Calculated properties

rubidium lead chromium bromide Rb3PbCr2Br9 (Cm) by r2SCAN+U+rVV10 shifted to the HSE06 gap → n (λ = 589 nm, E at 28° to c) 2.26, refractive index at 589 nm for light polarized at 28° to a 2.49, index of refraction along b at a wavelength of 589 nm 2.55